Computed values

Within r2SCAN+rVV10, the band of the torsion of OH bonded to Hf (one mode per cell) at the reacting site after the step O-HfI3* + H2O → O-HfI2(OH)* + HI (earlier: HfI4 binds at O-H and loses I as HI) on low-cristobalite SiO$_2$(101) (single-silanol coverage: 4.9 nm⁻²) (computational cell 1.6 nm² in area) (remark: such values missed their lab check in r2SCAN+rVV10; the product may have lower forms; less sure, as it couples to atoms that were held) is found to have a harmonic frequency of 369 1/cm.